Calculated properties

crystal & symmetry & system & experiment & method & remark & energy of formation [eV] \\
\hline
ZnHgSSe & Cm, No. 8 & Va$_{\mathrm{Hg}}^{×}$ (site 2 of 3), pure-element reservoirs, 48-atom supercell & - & DFT-r2SCAN & doubtful & 1.43 \\
Mo$_2$NbTaP$_4$ & P3m1, No. 156 & Nb$_{\mathrm{i}}^{×}$, pure-element reservoirs, 48-atom supercell & - & DFT-r2SCAN & doubtful: it includes the strain energy of another functional's geometry & 6.38 \\
RuNb$_3$ & Pm$\bar{3}$n, No. 223 & Va$_{\mathrm{Ru}}^{×}$, ruthenium-rich, 32 atoms/cell & - & DFT-PBEsol & - & 4.34 \\
GaAg$_3$Au$_{12}$ & P4/mmm, No. 123 & Va$_{\mathrm{Au}}^{×}$ (site 3 of 5), pure-element reservoirs, 32-atom supercell & - & DFT-r2SCAN & - & 0.68 \\
PtCa$_2$O$_4$ & Cmmm, No. 65 & Va$_{\mathrm{O}}^{×}$ (5-fold site), pure-element reservoirs, 28-atom supercell & - & DFT-HSE06 & doubtful: it includes the strain energy of another functional's geometry & 3.59 \\
Ga6PAs3Sb2 & C222 & neutral As-on-Ga antisite (next to 2 As and 2 Sb), 24-atom cell, from the pure elements & - & DFT (LDA) & doubtful: it includes the strain energy of another functional's geometry & 1.57 \\
Nb4InGaC2 & P-6m2 & neutral C vacancy, 32-atom cell, from the pure elements & - & DFT-PBEsol & - & 2.74 \\
Sn$_2$La$_9$Mg & P4/mmm, No. 123 & Mg$_{\mathrm{Sn}}^{×}$, pure-element reservoirs, 24-atom supercell & - & DFT-PBEsol & - & 1.99 \\
Hg$_3$Cd$_5$Te$_8$ & P$\bar{4}$, No. 81 & Va$_{\mathrm{Cd}}^{×}$ (site 1 of 4), pure-element reservoirs, 32-atom supercell & - & DFT-HSE06 & doubtful: it includes the strain energy of another functional's geometry & 3.17 \\
CoCs$_2$S$_2$F & P$\bar{3}$m1, No. 164 & Co$_{\mathrm{i}}^{×}$, pure-element reservoirs, 24-atom supercell & - & vdW-DF2 & doubtful: it includes the strain energy of another functional's geometry & 2.25 \\
Ga$_6$InAs$_4$Sb$_3$ & P1, No. 1 & Sb$_{\mathrm{As}}^{×}$ (site 1 of 4), pure-element reservoirs, 28-atom supercell & - & mBEEF & doubtful: it includes the strain energy of another functional's geometry & 0.47 \\
GaAuMg$_2$Sr & I4mm, No. 107 & Va$_{\mathrm{Ga}}^{×}$, pure-element reservoirs, 25-atom supercell & - & OFR2 & doubtful: it includes the strain energy of another functional's geometry & 0.98 \\
Al$_6$CuNi$_3$Ru$_2$ & P4mm, No. 99 & Va$_{\mathrm{Ru}}^{×}$ (site 2 of 2), pure-element reservoirs, 48-atom supercell & - & PET-MAD-S 1.6 (machine-learned potential) & - & 1.43 \\
Ga$_2$CuIr$_2$MnTi$_2$ & P$\bar{4}$m2, No. 115 & Ti$_{\mathrm{Cu}}^{×}$, pure-element reservoirs, 32-atom supercell & - & SCAN+rVV10 & doubtful: it includes the strain energy of another functional's geometry & -0.12 \\
Ru$_2$MoZr$_3$Si$_3$ & Cm, No. 8 & Va$_{\mathrm{Si}}^{×}$ (next to 1 Mo, 2 Ru and 6 Zr), pure-element reservoirs, 27-atom supercell & - & vdW-DF & doubtful: it includes the strain energy of another functional's geometry & 3.22 \\
Al$_5$NiSc$_3$ & P31m, No. 157 & Va$_{\mathrm{Al}}^{×}$ (9-fold site), pure-element reservoirs, 27-atom supercell & - & DFT-r2SCAN & - & 1.73 \\
Ge$_4$SeTe$_3$ & Cm, No. 8 & Se$_{\mathrm{Te}}^{×}$ (site 1 of 2), pure-element reservoirs, 24-atom supercell & - & PET-OMat-S (machine-learned potential) & - & -0.16 \\
InFe$_4$Ti & F$\bar{4}$3m, No. 216 & Ti$_{\mathrm{In}}^{×}$, pure-element reservoirs, 24-atom supercell & - & PET-OMat-S (machine-learned potential) & - & -0.91 \\
TiAg$_2$K$_2$S$_4$ & C222, No. 21 & Ag$_{\mathrm{Ti}}^{×}$, pure-element reservoirs, 36-atom supercell & - & DFT-r2SCAN & - & 6.97 \\
In$_2$PdPtBa & P4/nmm, No. 129 & Va$_{\mathrm{In}}^{×}$ (4-fold site), pure-element reservoirs, 30-atom supercell & - & DFT-r2SCAN & - & 1.90 \\
ZnFe$_2$Hf$_2$ & P4/mbm, No. 127 & Va$_{\mathrm{Hf}}^{×}$, pure-element reservoirs, 30-atom supercell & - & PET-OMat-S (machine-learned potential) & - & 2.18 \\
SrAg3Ga9 & P-1 & neutral Ga vacancy (10-fold site), 26-atom cell, from the pure elements & - & r²SCAN-L & doubtful: it includes the strain energy of another functional's geometry & -0.58 \\
In$_2$V$_3$TiC$_2$ & P3m1, No. 156 & In$_{\mathrm{Ti}}^{×}$, pure-element reservoirs, 32-atom supercell & - & PET-MAD-S 1.6 (machine-learned potential) & - & 3.87 \\
AlGa$_8$Pd$_6$ & R$\bar{3}$, No. 148 & Va$_{\mathrm{Pd}}^{×}$, pure-element reservoirs, 30-atom supercell & - & DFT-PBEsol & - & 1.88 \\
AgS$_2$ & Cc, No. 9 & Va$_{\mathrm{Ag}}^{×}$ (site 2 of 2), sulfur-rich, 36 atoms/cell & - & DFT-PBEsol & - & 0.91 \\
ZnNi$_6$Ti & P4/mmm, No. 123 & Va$_{\mathrm{Ti}}^{×}$, pure-element reservoirs, 32-atom supercell & - & r²SCAN+rVV10 & doubtful: it includes the strain energy of another functional's geometry & 4.04 \\
gold & R$\bar{3}$m, No. 166 & Va$_{\mathrm{Au}}^{×}$, pure-element reservoirs, 27-atom supercell & Au (Fm-3m): vacancy formation energy = 0.94 eV (monovacancy formation enthalpy, quenching) & HSE06+D3(BJ) & doubtful: it includes the strain energy of another functional's geometry & 1.27 \\
In$_4$ScY$_3$ & P4/mmm, No. 123 & In$_{\mathrm{Y}}^{×}$ (8-fold site), pure-element reservoirs, 32-atom supercell & - & MACE-MPA-0 (machine-learned potential) & - & 1.06 \\
Ru$_2$CaO$_6$ & P$\bar{3}$1m, No. 162 & Va$_{\mathrm{O}}^{×}$, pure-element reservoirs, 27-atom supercell & - & vdW-DF2 & doubtful & 3.05 \\
SnZn$_2$La$_5$ & I4/mcm, No. 140 & Sn$_{\mathrm{Zn}}^{×}$, pure-element reservoirs, 32-atom supercell & - & DFT-PBEsol & - & -1.36 \\
MgLaCu2Si2 & C2/m & neutral Mg-on-Si antisite, 24-atom cell, from the pure elements & - & PET-MAD-S 1.6 (machine-learned potential) & - & 1.48 \\
Y8As3Te4S & R-3m & neutral S-on-Te antisite (site 1 of 2), 32-atom cell, from the pure elements & - & MACE-MPA-0 (machine-learned potential) & - & -0.49 \\